| compound | system | method | remark | result |
|---|---|---|---|---|
| 2×1-reconstructed clean Si(001) | reaction Ge2H6(g) → Ge2H5* + H* (dissociative adsorption) at the two atoms of one dimer (bare Ge and bare Ge), 2.36 nm² cell | HSE06-D3(BJ)//r2SCAN+rVV10 | not checked against measurements | adsorption energy before reaction (negative if bound) -0.92 eV; reaction energy (from the separated reactants to the product) -2.31 eV |
| OH-terminated amorphous SiO₂ (4.1 OH nm⁻²) | reaction O-H* + Mo(NtBu)2(NMe2)2 → O-Mo(NtBu)2(NMe2)* + HNMe2 (Mo(NtBu)2(NMe2)2 = bis(tert-butylimido)bis(dimethylamido)molybdenum), 1.45 nm² cell, gas at 10 Pa | transition-state theory on optB88-vdW//r2SCAN+rVV10 | r2SCAN+rVV10 missed its lab check on sticking probabilities; an upper limit; no saddle was found; one patch of a glass that a learned potential made; the slab has a lower form | log10 of the net rate per site in s⁻¹, ignoring competing reactions (150 °C) 4.2; log10 of the net rate per site in s⁻¹, ignoring competing reactions (250 °C) 4.1; log10 of the net rate per site in s⁻¹, ignoring competing reactions (350 °C) 4.1; log10 of the net rate per site in s⁻¹, ignoring competing reactions (450 °C) 4.0 |